Computed values

CdSe3Sn2 in I4/mmm
functional: DFT (PBEsol)
formation energy per atom: -0.44 eV per atom

C2Mo2V in R-3m
functional: SevenNet-l3i5 (machine-learned potential)
cell volume per atom: 11.4 Å³/atom